Computed values

We ran DFT (r2SCAN) on B_i at the Σ5 (310)[001] STGB of CsCl-type RhAl (preferred interstitial site, areal solute density 1/0.84 nm⁻²) (remark: not checked against measurements) and found that its segregation energy from an interstitial site in bulk RhAl (negative if bound) is -4.68 eV.